Computed values

orthorhombic Ge<sub>2</sub>ON<sub>2</sub> (Cmc2<sub>1</sub>) by the Bethe-Salpeter equation (on r2SCAN's bands) → BSE binding energy of the lowest singlet exciton 0.338 eV, energy offset ΔE of the lowest optically bright exciton from the lowest singlet state 0.000 meV, total oscillator strength density of the lowest-lying bright exciton 0.30 per nm³, oscillator strength of the first bright exciton along its strongest polarization direction 0.9 per nm³, E(S<sub>1</sub>) − E(T<sub>1</sub>) 88.0 meV
orthorhombic RbCuO (Pnma) by the Bethe-Salpeter equation (on r2SCAN's bands) → BSE binding energy of the lowest singlet exciton 0.647 eV, energy offset ΔE of the lowest optically bright exciton from the lowest singlet state 108 meV, E(S<sub>1</sub>) − E(T<sub>1</sub>) 182.7 meV
Li3PO2S2 (Pca21), gap: G0W0 by the Bethe-Salpeter equation (on r2SCAN's bands) → BSE binding energy of the lowest singlet exciton 1.139 eV, energy offset ΔE of the lowest optically bright exciton from the lowest singlet state 30 meV, energy of the first non-dark singlet exciton relative to the lowest singlet 15 meV, total oscillator strength density of the lowest-lying bright exciton 0.12 per nm³, oscillator strength of the first bright exciton along its strongest polarization direction 0.4 per nm³, E(S<sub>1</sub>) − E(T<sub>1</sub>) 517.6 meV
trigonal KP<sub>2</sub>N<sub>3</sub>F<sub>2</sub> (P321), gap: G0W0 by the Bethe-Salpeter equation (on r2SCAN's bands) → BSE binding energy of the lowest singlet exciton 1.044 eV, energy offset ΔE of the lowest optically bright exciton from the lowest singlet state 0.000 meV, energy of the first non-dark singlet exciton relative to the lowest singlet 0.000 meV, total oscillator strength density of the lowest-lying bright exciton 7.24 per nm³, oscillator strength of the first bright exciton along its strongest polarization direction 10.9 per nm³, E(S<sub>1</sub>) − E(T<sub>1</sub>) 236.5 meV
trigonal Ba<sub>2</sub>MgH<sub>6</sub> (P-3m1) by the Bethe-Salpeter equation (on r2SCAN's bands) → BSE binding energy of the lowest singlet exciton 0.270 eV, energy offset ΔE of the lowest optically bright exciton from the lowest singlet state 48 meV, energy of the first non-dark singlet exciton relative to the lowest singlet 48 meV, total oscillator strength density of the lowest-lying bright exciton 2.84 per nm³, oscillator strength of the first bright exciton along its strongest polarization direction 8.5 per nm³, E(S<sub>1</sub>) − E(T<sub>1</sub>) 41.0 meV
montroydite (HgO) (Pnma) by the Bethe-Salpeter equation (on r2SCAN's bands) → BSE binding energy of the lowest singlet exciton 0.311 eV, E(S<sub>1</sub>) − E(T<sub>1</sub>) 120.0 meV
HgUO4 (R-3m) by the Bethe-Salpeter equation (on r2SCAN's bands) → BSE binding energy of the lowest singlet exciton 0.342 eV, energy offset ΔE of the lowest optically bright exciton from the lowest singlet state 27 meV, total oscillator strength density of the lowest-lying bright exciton 5.32 per nm³, oscillator strength of the first bright exciton along its strongest polarization direction 8.0 per nm³, E(S<sub>1</sub>) − E(T<sub>1</sub>) 128.3 meV
trigonal Rb<sub>2</sub>K<sub>2</sub>Nb<sub>2</sub>O<sub>7</sub> (P-3m1), gap: G0W0 by the Bethe-Salpeter equation (on r2SCAN's bands) → BSE binding energy of the lowest singlet exciton 0.974 eV, energy offset ΔE of the lowest optically bright exciton from the lowest singlet state 200 meV, energy of the first non-dark singlet exciton relative to the lowest singlet 0.000 meV, total oscillator strength density of the lowest-lying bright exciton 0.23 per nm³, oscillator strength of the first bright exciton along its strongest polarization direction 0.7 per nm³, E(S<sub>1</sub>) − E(T<sub>1</sub>) 250.9 meV
rhombohedral CsPbF<sub>3</sub> (R3c) by the Bethe-Salpeter equation (on r2SCAN's bands) → BSE binding energy of the lowest singlet exciton 0.721 eV, energy offset ΔE of the lowest optically bright exciton from the lowest singlet state 0.000 meV, total oscillator strength density of the lowest-lying bright exciton 5.03 per nm³, oscillator strength of the first bright exciton along its strongest polarization direction 7.5 per nm³, E(S<sub>1</sub>) − E(T<sub>1</sub>) 404.8 meV
rhombohedral Ba<sub>2</sub>O(CN<sub>2</sub>) (R-3m) by the Bethe-Salpeter equation (on r2SCAN's bands) → BSE binding energy of the lowest singlet exciton 0.594 eV, energy offset ΔE of the lowest optically bright exciton from the lowest singlet state 26 meV, total oscillator strength density of the lowest-lying bright exciton 0.66 per nm³
trigonal Hg<sub>3</sub>PtSe<sub>2</sub>F<sub>6</sub> (P-3m1) by the Bethe-Salpeter equation (on r2SCAN's bands) → BSE binding energy of the lowest singlet exciton 1.256 eV, energy offset ΔE of the lowest optically bright exciton from the lowest singlet state 1222 meV, total oscillator strength density of the lowest-lying bright exciton 0.17 per nm³, E(S<sub>1</sub>) − E(T<sub>1</sub>) 485.8 meV
Rb2CuIrF6 (Fm-3m) by the Bethe-Salpeter equation (on r2SCAN's bands) → BSE binding energy of the lowest singlet exciton 0.582 eV, energy offset ΔE of the lowest optically bright exciton from the lowest singlet state 203 meV, total oscillator strength density of the lowest-lying bright exciton 5.34 per nm³, E(S<sub>1</sub>) − E(T<sub>1</sub>) 430.2 meV
rhombohedral KBr<sub>3</sub> (R-3m) by the Bethe-Salpeter equation (on r2SCAN's bands) → BSE binding energy of the lowest singlet exciton 1.924 eV, energy offset ΔE of the lowest optically bright exciton from the lowest singlet state 1214 meV, E(S<sub>1</sub>) − E(T<sub>1</sub>) 550.3 meV
monoclinic Hg<sub>2</sub>Zn<sub>2</sub>(SO<sub>4</sub>)<sub>3</sub> (C2/c) by the Bethe-Salpeter equation (on r2SCAN's bands) → BSE binding energy of the lowest singlet exciton 1.077 eV, energy offset ΔE of the lowest optically bright exciton from the lowest singlet state 0.000 meV, energy of the first non-dark singlet exciton relative to the lowest singlet 0.000 meV, total oscillator strength density of the lowest-lying bright exciton 1.39 per nm³, oscillator strength of the first bright exciton along its strongest polarization direction 4.2 per nm³, E(S<sub>1</sub>) − E(T<sub>1</sub>) 898.0 meV
orthorhombic Na<sub>4</sub>TiSe<sub>4</sub> (Pnma), gap: HSE06 by the Bethe-Salpeter equation (on r2SCAN's bands) → BSE binding energy of the lowest singlet exciton 1.238 eV, energy offset ΔE of the lowest optically bright exciton from the lowest singlet state 267 meV, energy of the first non-dark singlet exciton relative to the lowest singlet 0.000 meV
KAlHF3 (Pmmm) by the Bethe-Salpeter equation (on r2SCAN's bands) → BSE binding energy of the lowest singlet exciton 1.984 eV, energy offset ΔE of the lowest optically bright exciton from the lowest singlet state 0.000 meV, total oscillator strength density of the lowest-lying bright exciton 6.48 per nm³, oscillator strength of the first bright exciton along its strongest polarization direction 19.4 per nm³, E(S<sub>1</sub>) − E(T<sub>1</sub>) 1278.3 meV
monoclinic Zn<sub>2</sub>OF<sub>2</sub> (C2/c) by the Bethe-Salpeter equation (on r2SCAN's bands) → BSE binding energy of the lowest singlet exciton 0.463 eV, energy offset ΔE of the lowest optically bright exciton from the lowest singlet state 0.000 meV
ScI2Cl (Immm) by the Bethe-Salpeter equation (on r2SCAN's bands) → BSE binding energy of the lowest singlet exciton 0.566 eV, E(S<sub>1</sub>) − E(T<sub>1</sub>) 43.7 meV
monoclinic Na<sub>2</sub>TiO<sub>3</sub> (P2<sub>1</sub>/c), gap: G0W0 by the Bethe-Salpeter equation (on r2SCAN's bands) → BSE binding energy of the lowest singlet exciton 1.980 eV, energy offset ΔE of the lowest optically bright exciton from the lowest singlet state 0.000 meV, energy of the first non-dark singlet exciton relative to the lowest singlet 0.000 meV, total oscillator strength density of the lowest-lying bright exciton 0.11 per nm³, oscillator strength of the first bright exciton along its strongest polarization direction 0.3 per nm³, E(S<sub>1</sub>) − E(T<sub>1</sub>) 59.6 meV
trigonal K<sub>3</sub>V<sub>5</sub>O<sub>14</sub> (P31m), gap: G0W0 by the Bethe-Salpeter equation (on r2SCAN's bands) → BSE binding energy of the lowest singlet exciton 1.170 eV, energy offset ΔE of the lowest optically bright exciton from the lowest singlet state 200 meV, energy of the first non-dark singlet exciton relative to the lowest singlet 200 meV, total oscillator strength density of the lowest-lying bright exciton 0.41 per nm³, oscillator strength of the first bright exciton along its strongest polarization direction 0.6 per nm³, E(S<sub>1</sub>) − E(T<sub>1</sub>) 137.4 meV
orthorhombic TlCaI<sub>3</sub> (Cmcm) by the Bethe-Salpeter equation (on r2SCAN's bands) → BSE binding energy of the lowest singlet exciton 0.383 eV, E(S<sub>1</sub>) − E(T<sub>1</sub>) 120.1 meV
fersmite (CaNb<sub>2</sub>O<sub>6</sub>), gap: G0W0 by the Bethe-Salpeter equation (on r2SCAN's bands) → BSE binding energy of the lowest singlet exciton 1.101 eV, energy offset ΔE of the lowest optically bright exciton from the lowest singlet state 173 meV, energy of the first non-dark singlet exciton relative to the lowest singlet 2 meV, total oscillator strength density of the lowest-lying bright exciton 0.15 per nm³, oscillator strength of the first bright exciton along its strongest polarization direction 0.5 per nm³, E(S<sub>1</sub>) − E(T<sub>1</sub>) 79.7 meV
h-BN (P63/mmc), gap: G0W0 by the Bethe-Salpeter equation (on r2SCAN's bands) → BSE binding energy of the lowest singlet exciton 0.484 eV, energy offset ΔE of the lowest optically bright exciton from the lowest singlet state 11 meV, energy of the first non-dark singlet exciton relative to the lowest singlet 11 meV, total oscillator strength density of the lowest-lying bright exciton 10.31 per nm³, oscillator strength of the first bright exciton along its strongest polarization direction 15.5 per nm³, E(S<sub>1</sub>) − E(T<sub>1</sub>) 44.1 meV; vs measured: exciton binding energy 149 meV (hBN, single crystal, optical absorption and cathodoluminescence)
rhombohedral RbNa(BH<sub>4</sub>)<sub>2</sub> (R-3m) by the Bethe-Salpeter equation (on r2SCAN's bands) → BSE binding energy of the lowest singlet exciton 1.462 eV, energy offset ΔE of the lowest optically bright exciton from the lowest singlet state 242 meV, total oscillator strength density of the lowest-lying bright exciton 0.27 per nm³, oscillator strength of the first bright exciton along its strongest polarization direction 0.4 per nm³